Relaxed structures from a DFT study of Al on Ge's site at the 90° Shockley partial in Ge (Fd-3m)

They can include metastable forms and reference structures, such as a clean host or a free molecule. Learned potentials proposed many of the starting structures, and made any amorphous part.

The defect in the dipole's cell (AlGe575, charge -1), relaxed in r2SCAN:
576
Lattice="19.6666 -19.7399 -0.006 21.9507 19.7399 -0.0039 0 0 16.0607" pbc="T T T"
Ge 17.185 -13.558 0.05
Ge 24.102 -13.562 0.039
Ge 19.497 -12.735 0.038
Ge 26.367 -12.693 0.028
Ge 12.455 -10.282 0.036
Ge 19.465 -10.273 -0.007
Ge 14.795 -9.447 -0.001
Ge 32.076 6.047 0.047
Ge 27.412 9.459 -0.003
Ge 29.752 10.292 0.033
Ge 15.828 12.706 0.033
Ge 22.709 12.748 0.039
Ge 18.097 13.572 0.043
Ge 25.021 13.569 0.049
Ge 21.934 -16.857 0.102
Ge 17.286 -16.02 0.094
Ge 7.798 -6.944 0.057
Ge 10.13 -6.039 0.051
Ge 10.119 -3.516 0.072
Ge 33.173 -3.025 0.127
Ge 5.274 -2.868 0.116
Ge 36.931 2.876 0.109
Ge 9.039 3.03 0.116
Ge 32.088 3.524 0.067
Ge 4.536 3.727 0.102
Ge 34.408 6.954 0.051
Ge 17.999 16.026 0.1
Ge 24.918 16.031 0.095
Ge 20.27 16.865 0.105
Ge 39.621 -0.413 0.196
Ge 2.582 0.422 0.204
Ge 4.938 -0.408 0.27
Ge 37.264 0.415 0.263
Ge 9.485 0.652 0.549
Ge 32.741 -0.653 0.557
Ge 30.349 -0.679 1.492
Ge 11.861 0.668 1.49
Ge 16.448 -0.414 1.761
Ge 23.405 -0.405 1.821
Ge 18.809 0.414 1.823
Ge 25.767 0.42 1.755
Ge 29.777 -10.221 1.931
Ge 32.078 -7.099 1.915
Ge 25.24 -6.982 1.937
Ge 20.668 -6.16 1.939
Ge 27.539 -6.172 1.905
Ge 20.779 -3.698 1.896
Ge 27.6 -3.727 1.888
Ge 13.729 -3.628 1.897
Ge 29.912 -3.059 1.864
Ge 16.133 -2.863 1.89
Ge 23.113 -2.858 1.884
Ge 19.1 2.867 1.886
Ge 26.079 2.871 1.887
Ge 12.307 3.049 1.862
Ge 28.483 3.638 1.893
Ge 21.434 3.71 1.896
Ge 14.62 3.755 1.875
Ge 14.678 6.194 1.917
Ge 21.542 6.172 1.94
Ge 16.978 7 1.94
Ge 10.12 7.104 1.936
Ge 12.438 10.233 1.948
Ge 22.956 -12.729 2.04
Ge 15.973 -10.27 2.011
Ge 22.92 -10.273 1.993
Ge 18.302 -9.452 1.995
Ge 11.288 -9.421 2.044
Ge 25.21 -9.429 1.978
Ge 18.337 -6.987 1.951
Ge 11.304 -6.911 2.046
Ge 34.347 -6.239 2.04
Ge 13.663 -6.113 1.958
Ge 28.544 6.123 1.955
Ge 7.85 6.257 2.046
Ge 30.904 6.921 2.041
Ge 23.873 6.999 1.95
Ge 16.996 9.446 1.982
Ge 30.919 9.431 2.041
Ge 23.906 9.465 1.995
Ge 19.288 10.288 1.995
Ge 26.236 10.283 2.009
Ge 19.248 12.745 2.043
Ge 18.478 -16.848 2.111
Ge 20.769 -16.017 2.101
Ge 13.671 -13.584 2.069
Ge 20.663 -13.56 2.052
Ge 15.996 -12.743 2.051
Ge 6.586 -6.144 2.07
Ge 34.316 -3.802 2.101
Ge 6.506 -3.669 2.11
Ge 36.535 -2.886 2.127
Ge 8.825 -2.767 2.12
Ge 33.382 2.783 2.12
Ge 5.687 2.896 2.12
Ge 35.701 3.681 2.103
Ge 7.909 3.826 2.111
Ge 26.211 12.756 2.05
Ge 21.542 13.573 2.054
Ge 21.437 16.03 2.104
Ge 23.727 16.859 2.112
Ge 1.468 -0.417 2.206
Ge 40.736 0.428 2.197
Ge 36.159 -0.434 2.299
Ge 6.048 0.445 2.301
Ge 8.429 -0.324 2.486
Ge 33.78 0.345 2.486
Ge 12.928 -0.31 3.573
Ge 29.283 0.325 3.555
Ge 26.885 -0.417 3.74
Ge 15.327 0.425 3.744
Ge 19.929 -0.418 3.837
Ge 22.283 0.428 3.834
Ge 28.632 -9.437 3.942
Ge 28.636 -7.017 3.92
Ge 30.952 -6.315 3.917
Ge 24.118 -6.145 3.938
Ge 30.938 -3.91 3.897
Ge 17.283 -3.698 3.903
Ge 24.211 -3.685 3.903
Ge 19.643 -2.873 3.9
Ge 26.525 -2.862 3.873
Ge 12.558 -2.76 3.896
Ge 29.646 2.773 3.899
Ge 15.67 2.871 3.874
Ge 22.567 2.883 3.9
Ge 17.989 3.698 3.898
Ge 24.928 3.708 3.9
Ge 11.257 3.933 3.896
Ge 18.091 6.157 3.942
Ge 11.262 6.335 3.93
Ge 13.58 7.03 3.933
Ge 26.372 -12.686 4.042
Ge 19.464 -10.273 4.009
Ge 26.343 -10.251 3.99
Ge 14.795 -9.447 4.014
Ge 21.775 -9.445 3.995
Ge 14.826 -6.963 3.971
Ge 21.808 -6.984 3.953
Ge 17.18 -6.164 3.953
Ge 25.029 6.175 3.952
Ge 20.401 6.997 3.952
Ge 27.383 6.975 3.967
Ge 13.581 9.447 3.953
Ge 20.432 9.458 3.997
Ge 27.412 9.46 4.012
Ge 15.868 10.268 3.997
Ge 22.743 10.286 4.008
Ge 29.752 10.292 4.048
Ge 15.831 12.704 4.043
Ge 21.936 -16.854 4.117
Ge 17.288 -16.019 4.11
Ge 17.185 -13.557 4.065
Ge 24.106 -13.556 4.054
Ge 19.497 -12.735 4.053
Ge 12.455 -10.28 4.051
Ge 7.799 -6.944 4.071
Ge 10.131 -6.039 4.066
Ge 10.119 -3.516 4.087
Ge 33.167 -3.022 4.119
Ge 5.275 -2.868 4.131
Ge 36.933 2.879 4.126
Ge 9.039 3.029 4.131
Ge 32.085 3.532 4.085
Ge 4.539 3.731 4.117
Ge 32.076 6.052 4.063
Ge 34.408 6.955 4.066
Ge 22.709 12.748 4.054
Ge 18.1 13.57 4.059
Ge 25.021 13.57 4.064
Ge 18.015 16.024 4.123
Ge 24.919 16.031 4.11
Ge 20.281 16.866 4.126
Ge 39.626 -0.412 4.214
Ge 2.583 0.424 4.219
Ge 4.938 -0.407 4.285
Ge 37.271 0.419 4.281
Ge 32.723 -0.643 4.558
Ge 9.486 0.651 4.564
Ge 30.342 -0.656 5.49
Ge 11.862 0.667 5.506
Ge 16.447 -0.415 5.776
Ge 23.4 -0.404 5.837
Ge 18.807 0.414 5.838
Ge 25.762 0.424 5.77
Ge 29.777 -10.221 5.947
Ge 32.085 -7.087 5.939
Ge 27.534 -6.18 5.925
Ge 20.77 -3.698 5.915
Ge 27.589 -3.74 5.884
Ge 13.728 -3.628 5.912
Ge 29.906 -3.038 5.881
Ge 16.131 -2.864 5.904
Ge 23.1 -2.856 5.904
Ge 19.1 2.867 5.901
Ge 26.076 2.874 5.903
Ge 12.307 3.048 5.878
Ge 28.478 3.646 5.909
Ge 21.433 3.71 5.911
Ge 14.621 3.751 5.892
Ge 14.68 6.19 5.935
Ge 15.971 -10.271 6.026
Ge 22.92 -10.273 6.008
Ge 18.301 -9.453 6.011
Ge 25.211 -9.429 5.994
Ge 18.336 -6.988 5.967
Ge 25.233 -6.984 5.952
Ge 20.665 -6.161 5.955
Ge 13.663 -6.113 5.974
Ge 28.542 6.13 5.973
Ge 21.542 6.173 5.955
Ge 16.979 6.999 5.956
Ge 23.873 7 5.964
Ge 10.121 7.104 5.95
Ge 16.999 9.445 5.999
Ge 23.906 9.465 6.01
Ge 12.435 10.238 5.954
Ge 19.29 10.287 6.011
Ge 26.235 10.285 6.023
Ge 18.48 -16.847 6.126
Ge 20.771 -16.017 6.116
Ge 13.67 -13.586 6.084
Ge 20.664 -13.56 6.067
Ge 15.995 -12.744 6.067
Ge 22.957 -12.729 6.055
Ge 11.288 -9.42 6.06
Ge 11.303 -6.91 6.061
Ge 34.357 -6.244 6.054
Ge 6.586 -6.143 6.085
Ge 34.295 -3.811 6.118
Ge 6.508 -3.668 6.124
Ge 36.52 -2.886 6.129
Ge 8.826 -2.767 6.135
Ge 33.38 2.776 6.13
Ge 5.687 2.898 6.135
Ge 35.699 3.679 6.119
Ge 7.909 3.827 6.126
Ge 7.851 6.259 6.062
Ge 30.903 6.924 6.057
Ge 30.919 9.433 6.057
Ge 19.25 12.743 6.059
Ge 26.211 12.757 6.065
Ge 21.544 13.572 6.07
Ge 21.443 16.03 6.123
Ge 23.733 16.859 6.129
Ge 1.471 -0.416 6.222
Ge 40.74 0.429 6.214
Ge 36.159 -0.433 6.312
Ge 6.049 0.446 6.316
Ge 8.429 -0.324 6.501
Ge 33.776 0.333 6.497
Ge 12.929 -0.311 7.589
Ge 29.281 0.322 7.575
Ge 26.88 -0.414 7.753
Ge 15.328 0.422 7.759
Ge 22.279 0.43 7.85
Ge 28.633 -7.02 7.94
Ge 30.95 -6.321 7.94
Ge 30.949 -3.919 7.907
Ge 17.277 -3.698 7.919
Ge 24.219 -3.685 7.911
Ge 19.634 -2.872 7.916
Ge 26.539 -2.862 7.885
Ge 12.559 -2.761 7.912
Ge 19.925 -0.418 7.852
Ge 29.646 2.773 7.907
Ge 15.672 2.866 7.889
Ge 22.565 2.885 7.915
Ge 17.989 3.697 7.913
Ge 24.925 3.711 7.916
Ge 11.258 3.933 7.911
Ge 11.262 6.335 7.946
Ge 13.578 7.036 7.945
Ge 19.465 -10.273 8.024
Ge 26.342 -10.251 8.007
Ge 14.794 -9.448 8.029
Ge 21.776 -9.444 8.01
Ge 28.632 -9.439 7.959
Ge 14.825 -6.963 7.986
Ge 21.808 -6.983 7.968
Ge 17.178 -6.164 7.969
Ge 24.118 -6.144 7.955
Ge 18.092 6.157 7.958
Ge 25.028 6.177 7.967
Ge 20.403 6.996 7.968
Ge 27.38 6.982 7.982
Ge 13.578 9.456 7.965
Ge 20.434 9.457 8.013
Ge 27.411 9.464 8.027
Ge 15.868 10.268 8.011
Ge 22.745 10.285 8.024
Ge 21.937 -16.854 8.132
Ge 17.288 -16.019 8.125
Ge 17.185 -13.557 8.08
Ge 24.106 -13.556 8.07
Ge 19.497 -12.735 8.068
Ge 26.373 -12.686 8.058
Ge 12.455 -10.281 8.066
Ge 7.799 -6.942 8.087
Ge 10.131 -6.039 8.081
Ge 10.12 -3.516 8.103
Ge 33.17 -3.02 8.143
Ge 5.278 -2.867 8.147
Ge 36.932 2.878 8.14
Ge 9.039 3.03 8.146
Ge 32.087 3.527 8.098
Ge 4.539 3.731 8.132
Ge 32.075 6.05 8.077
Ge 34.407 6.954 8.082
Ge 29.752 10.294 8.063
Ge 15.833 12.703 8.064
Ge 22.71 12.747 8.07
Ge 18.101 13.57 8.073
Ge 25.022 13.569 8.08
Ge 18 16.024 8.132
Ge 24.924 16.031 8.126
Ge 20.271 16.866 8.136
Ge 39.624 -0.412 8.228
Ge 2.585 0.425 8.235
Ge 4.94 -0.407 8.301
Ge 37.268 0.417 8.296
Ge 32.722 -0.64 8.577
Ge 9.486 0.652 8.579
Ge 30.342 -0.655 9.509
Ge 11.862 0.667 9.521
Ge 16.447 -0.415 9.793
Ge 23.398 -0.403 9.849
Ge 25.759 0.426 9.786
Ge 27.534 -6.18 9.946
Ge 20.77 -3.698 9.925
Ge 27.589 -3.739 9.902
Ge 13.728 -3.628 9.929
Ge 29.905 -3.039 9.883
Ge 16.131 -2.864 9.922
Ge 23.101 -2.856 9.911
Ge 18.808 0.414 9.855
Ge 19.1 2.867 9.917
Ge 26.074 2.876 9.916
Ge 12.307 3.048 9.892
Ge 28.476 3.65 9.919
Ge 21.433 3.71 9.928
Ge 14.622 3.751 9.904
Ge 14.68 6.189 9.945
Ge 15.971 -10.271 10.041
Ge 22.92 -10.273 10.023
Ge 29.776 -10.221 9.966
Ge 18.301 -9.453 10.026
Ge 25.211 -9.429 10.01
Ge 32.084 -7.085 9.966
Ge 18.336 -6.988 9.981
Ge 25.233 -6.983 9.968
Ge 20.665 -6.161 9.97
Ge 13.663 -6.113 9.989
Ge 28.542 6.132 9.982
Ge 21.542 6.173 9.971
Ge 16.979 6.999 9.97
Ge 23.873 7 9.981
Ge 10.121 7.104 9.966
Ge 16.999 9.445 10.014
Ge 23.906 9.465 10.027
Ge 12.434 10.239 9.971
Ge 19.29 10.287 10.025
Ge 26.236 10.284 10.041
Ge 18.48 -16.847 10.141
Ge 20.77 -16.017 10.131
Ge 13.669 -13.586 10.099
Ge 20.664 -13.56 10.082
Ge 15.995 -12.744 10.082
Ge 22.956 -12.729 10.071
Ge 11.288 -9.42 10.075
Ge 11.303 -6.91 10.076
Ge 34.357 -6.244 10.073
Ge 6.586 -6.143 10.101
Ge 34.294 -3.811 10.144
Ge 6.508 -3.668 10.141
Ge 36.519 -2.887 10.145
Ge 33.381 2.773 10.146
Ge 35.699 3.678 10.134
Ge 7.91 3.827 10.142
Ge 7.851 6.259 10.077
Ge 30.903 6.923 10.071
Ge 30.919 9.433 10.072
Ge 19.25 12.743 10.074
Ge 26.211 12.757 10.082
Ge 21.544 13.573 10.084
Ge 21.442 16.03 10.132
Ge 23.732 16.86 10.14
Ge 8.826 -2.767 10.151
Ge 1.47 -0.416 10.236
Ge 40.738 0.429 10.228
Ge 5.688 2.898 10.151
Ge 36.158 -0.434 10.328
Ge 6.049 0.446 10.332
Ge 8.43 -0.324 10.517
Ge 33.775 0.33 10.519
Ge 12.928 -0.31 11.604
Ge 29.275 0.343 11.582
Ge 26.879 -0.413 11.766
Ge 15.327 0.425 11.775
Ge 30.934 -3.907 11.92
Ge 17.283 -3.698 11.935
Ge 24.211 -3.684 11.92
Ge 19.643 -2.873 11.932
Ge 26.525 -2.861 11.896
Ge 12.558 -2.76 11.928
Ge 19.929 -0.418 11.868
Ge 22.283 0.428 11.867
Ge 29.644 2.785 11.915
Ge 15.67 2.871 11.905
Ge 22.567 2.883 11.931
Ge 17.989 3.698 11.929
Ge 24.927 3.708 11.933
Ge 11.257 3.933 11.925
Ge 19.464 -10.273 12.038
Ge 26.342 -10.251 12.023
Ge 14.795 -9.447 12.045
Ge 21.775 -9.444 12.025
Ge 28.632 -9.438 11.976
Ge 14.826 -6.963 12.001
Ge 21.809 -6.984 11.983
Ge 28.635 -7.018 11.96
Ge 30.951 -6.313 11.965
Ge 17.18 -6.164 11.984
Ge 24.119 -6.144 11.972
Ge 18.091 6.157 11.973
Ge 25.029 6.175 11.983
Ge 11.262 6.334 11.961
Ge 13.58 7.029 11.955
Ge 20.402 6.997 11.984
Ge 27.383 6.975 11.999
Ge 13.582 9.445 11.975
Ge 20.432 9.458 12.028
Ge 27.412 9.459 12.043
Ge 15.868 10.269 12.026
Ge 22.743 10.286 12.04
Ge 21.936 -16.854 12.147
Ge 17.287 -16.02 12.14
Ge 17.185 -13.558 12.095
Ge 24.106 -13.556 12.085
Ge 19.496 -12.735 12.083
Ge 26.372 -12.686 12.073
Ge 12.455 -10.281 12.081
Ge 7.798 -6.944 12.102
Ge 10.131 -6.039 12.097
Ge 10.119 -3.516 12.119
Ge 32.088 3.529 12.113
Ge 4.539 3.73 12.147
Ge 32.076 6.051 12.092
Ge 34.408 6.955 12.097
Ge 29.752 10.292 12.079
Ge 15.83 12.705 12.085
Ge 22.709 12.748 12.085
Ge 18.1 13.569 12.088
Ge 25.021 13.57 12.095
Ge 18.012 16.023 12.142
Ge 24.919 16.031 12.141
Ge 20.279 16.866 12.146
Ge 33.163 -3.025 12.167
Ge 5.275 -2.868 12.162
Ge 39.624 -0.413 12.242
Ge 2.583 0.424 12.25
Ge 36.932 2.876 12.156
Ge 9.039 3.029 12.161
Ge 4.938 -0.408 12.315
Ge 37.267 0.416 12.313
Ge 32.71 -0.645 12.592
Ge 9.486 0.651 12.595
Ge 30.321 -0.661 13.497
Ge 11.862 0.668 13.536
Ge 16.448 -0.414 13.807
Ge 25.767 0.421 13.806
Ge 20.779 -3.698 13.943
Ge 27.599 -3.728 13.897
Ge 13.73 -3.628 13.943
Ge 29.908 -3.028 13.902
Ge 16.133 -2.863 13.936
Ge 23.113 -2.857 13.932
Ge 23.405 -0.405 13.867
Ge 18.809 0.414 13.869
Ge 19.1 2.867 13.932
Ge 26.078 2.871 13.933
Ge 12.307 3.05 13.908
Ge 28.481 3.637 13.942
Ge 21.434 3.71 13.943
Ge 14.62 3.755 13.921
Ge 22.92 -10.272 14.038
Ge 29.777 -10.223 13.982
Ge 18.302 -9.453 14.041
Ge 25.21 -9.428 14.026
Ge 32.078 -7.104 13.988
Ge 18.337 -6.987 13.997
Ge 25.24 -6.981 13.983
Ge 20.668 -6.161 13.986
Ge 27.54 -6.172 13.966
Ge 13.663 -6.113 14.004
Ge 28.544 6.123 14.002
Ge 14.678 6.194 13.963
Ge 21.542 6.172 13.986
Ge 16.978 7.001 13.986
Ge 23.873 6.999 13.996
Ge 10.12 7.104 13.98
Ge 16.996 9.446 14.03
Ge 23.906 9.465 14.041
Ge 12.439 10.229 13.975
Ge 19.288 10.288 14.041
Ge 20.769 -16.017 14.146
Ge 13.67 -13.587 14.114
Ge 20.663 -13.56 14.097
Ge 15.995 -12.744 14.097
Ge 22.956 -12.729 14.086
Ge 15.972 -10.271 14.057
Ge 11.288 -9.421 14.09
Ge 11.304 -6.911 14.091
Ge 34.345 -6.237 14.088
Ge 6.586 -6.144 14.115
Ge 36.527 -2.888 14.148
Ge 35.697 3.677 14.148
Ge 7.85 6.257 14.092
Ge 30.904 6.921 14.088
Ge 30.919 9.431 14.087
Ge 26.235 10.283 14.055
Ge 19.248 12.744 14.09
Ge 26.211 12.756 14.096
Ge 21.542 13.573 14.099
Ge 21.437 16.03 14.149
Ge 18.479 -16.848 14.156
Ge 34.303 -3.801 14.169
Ge 6.506 -3.669 14.156
Ge 8.825 -2.767 14.166
Ge 40.737 0.428 14.244
Ge 33.38 2.77 14.159
Ge 5.687 2.896 14.166
Ge 7.909 3.826 14.157
Ge 23.728 16.859 14.157
Ge 1.468 -0.417 14.251
Ge 36.151 -0.438 14.341
Ge 6.048 0.445 14.347
Ge 8.429 -0.324 14.532
Ge 33.768 0.326 14.533
Ge 12.928 -0.31 15.619
Ge 29.296 0.307 15.611
Ge 26.892 -0.42 15.786
Ge 15.328 0.425 15.79
Al 30.951 -3.914 15.925
Ge 17.283 -3.698 15.95
Ge 24.233 -3.684 15.942
Ge 19.643 -2.873 15.946
Ge 26.556 -2.868 15.914
Ge 12.559 -2.76 15.943
Ge 19.929 -0.418 15.883
Ge 22.284 0.427 15.881
Ge 29.65 2.76 15.94
Ge 15.67 2.871 15.92
Ge 22.568 2.882 15.946
Ge 17.989 3.698 15.943
Ge 24.929 3.707 15.948
Ge 11.257 3.934 15.941
Ge 26.335 -10.262 16.037
Ge 21.776 -9.444 16.041
Ge 28.619 -9.447 15.989
Ge 14.826 -6.963 16.016
Ge 21.811 -6.983 15.998
Ge 28.649 -7.035 15.971
Ge 30.949 -6.313 15.97
Ge 17.18 -6.164 15.999
Ge 24.122 -6.143 15.986
Ge 18.091 6.158 15.988
Ge 25.029 6.174 15.998
Ge 11.262 6.336 15.976
Ge 13.578 7.038 15.975
Ge 20.402 6.997 15.998
Ge 27.383 6.975 16.013
Ge 13.576 9.457 15.995
Ge 20.431 9.458 16.043
Ge 15.865 10.271 16.042
Ge 22.743 10.286 16.054
